At the DFT-PBEsol level, a LiNbO3-type ZnGeO3(11-20) slab (thickness t = 7.5 Å) shows a CBM depth below vacuum of 5.68 eV.
At the DFT (LDA) level, a substitutional Ge impurity at the P site (Ge(P)) (next to 3 Ba and 6 Li) in trigonal LiBaP (lithium barium phosphide) in P31m (1 out of 9) shows a net spin magnetization integrated over the cell of 0.915 μ_B and a maximum local spin moment of 0.328 μ_B.
At the DFT-r2SCAN level, the (100) surface of TiTaGe2Si2 in C2 (4.3 Å film) shows a DOS within ~0.2 eV of EF of 0.434 states/eV per atom.
At the HSE06@PBE level, a zinc-blende SiGe(110) slab (H-terminated 11.8 Å slab) shows a calculated lowest direct bandgap of 1.564 eV.
At the DFT-r2SCAN level, the (100) facet of orthorhombic IrPdSi2 (iridium palladium silicide) in Pmn21 (thickness t = 3.5 Å) (remark: doubtful: it includes the strain energy of another functional's geometry) shows a specific surface energy of 1.52 J m⁻².
According to DFT-PBEsol, tetragonal Ge2Si5C in I-4 (remark: doubtful: it includes the strain energy of another functional's geometry) has a ΔEf of 0.09 eV atom⁻¹.
According to SevenNet-l3i5 (machine-learned potential), monoclinic Hf2MnAs2 (hafnium manganese arsenide) in Cm has a V/N of 17.6 A^3/atom.
At the PBE+D3(BJ) level, a trigonal Cd3SSeTe(11-20) slab in P3m1 (thickness t = 6.6 Å) shows a CBM depth below vacuum of 4.04 eV.
According to DFT-PBEsol, a tetragonal Bi2O2Se(100) slab in I4/mmm (thickness t = 5.8 Å) has a mean distance to the closest neighbouring atom of 2.387 Å, a slab thickness d between the centres of the outermost atoms of 4.130 Å and a shortest interatomic contact of 2.113 Å.
According to DFT-PBE, a substitutional Ca impurity at the Sc site (Ca(Sc)) in trigonal ScAlN2 (scandium aluminum nitride) in P3m1 (1 out of 9) has an a of 3.340 Å, a c-axis length of 5.298 Å, an average distance from the impurity site to the 4 nearest atoms of 2.244 Å and a relative change in volume per atom of 1.714 %.
According to DFT-PBE, orthorhombic PbSe (lead selenide) in Cmcm has a calculated E_gap of 0.71 eV. When PbSe (phase not stated) is measured, the band gap is 0.26 eV (298 K, direct, at L, optical absorption).
According to DFT (LDA), the (11-20) facet of rhombohedral Li4AuCuSb2 (lithium gold copper antimonide) in R3m (thickness t = 6.8 Å) (remark: doubtful: the gap is so narrow that the bands may be crossed or inverted) has a calculated lowest direct bandgap of 0.280 eV.